Compound  Space group  System  Theory  Result
ZrGe₂O₆(101̄0)  P3̄1m  slab thickness = 12.7 Å  HSEsol  calculated lowest direct band-gap energy E_dir 4.642 eV
LaAuZnAs₂(112̄0)  P3m1  slab thickness = 8.6 Å  r²SCAN  surface energy γ 0.67 J/m^2
Mg₂CdZnO₄(100)  I4̄2m  slab thickness = 7.1 Å  HSE  conduction band minimum below the vacuum level 6.04 eV
C₃NH₅Br  P1̄  two-dimensional crystal, layer count 1  HISS  calculated lowest direct band-gap energy E_dir 5.465 eV
Ga₃Al₂N₂P₃  I4̄m2  -  SCAN  calculated energy band gap 0.35 eV
Ba2TiSnO6  Amm2  neutral Cu interstitial, 30-atom cell, from the pure elements  PET-OMat-S (machine-learned potential)  E_form 4.14 eV
Ti3MoCo2Cu2  P4mm  neutral Co vacancy, 32-atom cell  GGA-PBEsol  DOS within ~0.4 eV of E_F 0.748 states/eV per atom
MgRuFeP₂  I4̄m2  platinum incorporated on the ruthenium sublattice, 1 out of 5  TM  DOS within ~0.4 eV of E_F 0.434 states/eV per atom